When the transition state of the gas-phase abstraction GeCl2 + SiCl3 → GeCl + SiCl4 (doublet path) is calculated with ωB97X-D3(BJ), the length of the Ge-Cl bond being cleaved is 2.46 Å, the Ge-Cl Mayer bond order (breaking bond) is 0.52, the incipient Si–Cl bond distance is 2.28 Å and the Mayer bond order of the forming Si-Cl bond is 0.75.